ordered Cs₂.₅Na₀.₅H₂F (Cmmm, No. 65) was studied in SevenNet-l3i5 (machine-learned potential) (remark: doubtful: the cell and its end members may not have kept one structure), where its mixing energy relative to Cs₃H₂F and Na₃H₂F in the I4/mmm structure equals 70.06 meV per atom.